Calculated properties

With a mean-field microkinetic model on RPBE//rev-vdW-DF2 (worse than guessing on published processes), we obtain for thermal ALD of Rh on Rh(211) from [RhCl(PF3)2]2, then H2O (doses: 10 Pa for 2 s then 100 Pa for 10 s, with 5 s purges) (remark: this model missed its lab check; every site acts as a step edge in the model; saturation is unsure, as dense layers rebuild the surface; unlimited, CVD-like growth from an endless supply of gas; growth may be false, as it's under a layer whose volatility is assumed) a net Rh deposition per ALD cycle at 300 °C of 2.2 atoms/nm².